Calculated properties

formula, symmetry, functional, remark, formation energy [eV/atom]
monoclinic Au3CuIn, #14, DFT-r2SCAN, doubtful: it includes the strain energy of another functional's geometry, -0.11